Simulation summary

Within r2SCAN+rVV10, the VH₂(111)/BaTe(100) interface is found to have a shortest nearest-neighbour distance across the interface of 2.77 Å and an interfacial dipole of 1.13 eV.